First-principles data

We ran r2SCAN, without spin-orbit coupling, over all directions on SiC in Pnma and found that its electron effective mass is 0.40 electron masses. When SiC (α, P63mc) is measured, the electron mass is 0.6 m_e (averaged effective mass).
When CsLiBe₂I₄Cl₂ in No. 1 is calculated with r2SCAN+rVV10, the density is 3.76 g/cm³, the energy above competing phases is 32 meV/atom and the cohesive energy is 3.19 eV/atom.
We ran PBEsol on Mg₂Ni₂H₃ in No. 65 and found that its formation energy is -0.20 eV per atom.
When hexagonal InGaO₃ in No. 194 is calculated with r²SCAN, the shear modulus is 83 GPa and the Young's modulus is 218 GPa.
When SnBi₂Sb₂ in No. 156 (no spin) is calculated with r2SCAN+rVV10, the volume is 31.4 Å³ per atom.
When MgCd₂As₂ in No. 142 (temperature: 300) is calculated with Boltzmann equation in r2SCAN, the mean lattice thermal conductivity at 300 K by the Boltzmann equation in r2SCAN is 0.75 W/(m K), the lattice thermal conductivity in its worst direction at 300 K by the Boltzmann equation in r2SCAN is 0.65 W/(m K), the ratio of the best direction's lattice thermal conductivity to the worst's at 300 K by the Boltzmann equation in r2SCAN is 1.21, the mean width of the phonons, as a share of their frequency, in r2SCAN at 300 K is 3.7 % and the share of the lattice thermal conductivity that is tunnelling between modes in r2SCAN at 300 K is 33 %.
We ran r2SCAN+rVV10 on KBa2SrPOTe in Imm2 (element: Ba) and found that its lowest frequency by r2SCAN with dispersion forces among the optical phonons at the zone's centre and the waves that double the cell is 19 cm⁻¹.
We ran r²SCAN on K6NaMg7H8F13 in P4mm and found that its calculated least direct gap is 4.61 eV.